low-density a-InGaZnO$_4$ model with ρ = 5.53 g·cm⁻³, O atom (bonded to 3 In; 3.71 Å from the defect) at an O vacancy (charge +2; the missing O was bonded to 2 In and 1 Zn; nearest metals Zn at 2.8 Å, In at 2.9 Å, Zn at 3.2 Å, In at 3.3 Å and Ga at 3.6 Å) | DFT-r2SCAN (remark: such values missed their lab check; a learned potential made the glass) | nuclear quadrupole coupling constant C_Q of ¹⁷O 4.43 MHz | asymmetry η$_Q$ of the quadrupole coupling tensor 0.71